DFT results

With DFT-r2SCAN, we obtain for a-In-Y-O (In:Y = 5:1) containing an H_i defect (remark: a learned potential made the glass; not checked against measurements; some of its traps are shallow in r2SCAN, and may ionise in a larger cell) a standard deviation σ across sites of the energy of H bound as O–H beside two trapped electrons with respect to hydridic H, both at charge -1 of 0.39 eV.